Simulation summary

Within rev-vdW-DF2, the reaction MoO2(CH3)I* → MoO2I* + CH3* on Mo(111) is found to have a d(Mo–C) at the transition state for the bond being cleaved of 2.84 Å, a modulus of the imaginary harmonic frequency of the transition structure on a rigid slab of 146 1/cm, a net QTAIM charge on the adsorbate in the transition state of -2.17 e and a ZPE correction to the forward barrier of 0.00 eV.